PBEsol gives cubic ZnN (F-43m) a bulk modulus of 151 GPa.